DFT results

With MS2, we obtain for a free-standing 2D crystal of BiSbSTe2 (space group R3m) (1 ML) (remark: doubtful) a CBM depth below vacuum of 4.85 eV. With DFT (r2SCAN), we obtain for the SnSiO4(010) surface (space group Cmmm) (film thickness 6.4 Å) a CBM depth below vacuum of 5.47 eV. Calculations on a free-standing 2D crystal of 2H-SnS2 (number of layers: 3) with HSE06@PBE yield a CBM depth below vacuum of 4.96 eV. In the lab, SnS2 (P-3m1) shows an electron affinity of 4.16 eV (single crystal, 300 K, slight surface contamination, possible band bending, XPS and IPES). Calculations on a free-standing 2D crystal of WMoS2Se2 (space group Pm) (number of layers: 3) with vdW-DF (remark: doubtful) yield a CBM depth below vacuum of 5.59 eV. With DFT (LDA), we obtain for a free-standing 2D crystal of HfZr2Se6 (space group R-3) (number of layers: 4) a CBM depth below vacuum of 5.45 eV. With PBE+D3(BJ), we obtain for the SnSSe(110) surface (space group Imma) (film thickness 10.6 Å) a CBM depth below vacuum of 5.14 eV. With PBEsol+D3(BJ), we obtain for a free-standing 2D crystal of 4H-PbI2 (space group P6_3mc) (number of layers: 3) a CBM depth below vacuum of 3.73 eV. Calculations on a (11-20) slab of CdGeN2 (slab thickness of about 8 Å, indexed in the ordered cell, Cd atoms nearest the surface replaced with Pb) with DFT (LDA) yield a CBM depth below vacuum of 4.45 eV. Calculations on the BAlAsSb(11-20) surface (space group R3m) (film thickness 5.8 Å) with HSEsol yield a CBM depth below vacuum of 4.16 eV. With DFT-PBEsol, we obtain for the Pb2STe(11-20) surface (space group R-3m) (film thickness 8.9 Å) a CBM depth below vacuum of 3.59 eV. With WC, we obtain for the (11-20) surface of Sn2SiGe3 (space group P3m1) (8.5 Å film, hydrogen-capped) a CBM depth below vacuum of 3.64 eV. Calculations on the (010) surface of orthorhombic Ag2SO4 (space group Fddd) (14.2 Å film) with DFT (LDA) yield a CBM depth below vacuum of 5.09 eV.